Simulation summary

PuInNa2Te4 in P2/m | r2SCAN+rVV10 | sizes of spin moments (with spin-orbit coupling, Pu) 4.72 μB
La2Rh4PtAs3 in P-4m2 | r²SCAN | mean interband ε2 from 800 to 2500 nm 37
NpPa2K3N6 in C2/m | r²SCAN | mean electron effective mass 14.00 m_e
Pd2Mg3La in P6/mmm | r²SCAN | states at the Fermi level per eV per atom of its element (La 5d) 1.37 | states at the Fermi level per eV per atom of its element (La 4f) 0.088 | states at the Fermi level per eV per atom of its element (Pd 4d) 0.14